Calculated properties

Task: estimate the r2SCAN meta-GGA result for TiWAlC (P-3m1, #164) (lattice parameters set to TiCrAlC values).
Answer: density of states within about 0.2 eV of the Fermi energy 0.289 states/eV per atom

Task: estimate the DFT (PBEsol) result for hcp gallium.
Answer: density of states within about 0.2 eV of the Fermi energy 0.387 states/eV per atom, average Fermi velocity 16.04 10⁵ m/s and energy per atom referenced to the Pa-3 structure -18.01 meV per atom

Q: What does r2SCAN meta-GGA give for Ta₄Au (Fmmm, #69) ((001) plane strained biaxially by +1.6%)?
A: The density of states within about 0.2 eV of the Fermi energy is 0.876 states/eV per atom, the strain energy is 6.870 meV per atom and the direction-averaged in-plane stress σip (positive for tension) is 4.092 GPa.

Q: What does WC give for HfAuB4 (P6/mmm)?
A: The density of states within about 0.2 eV of the Fermi energy is 0.325 states/eV per atom.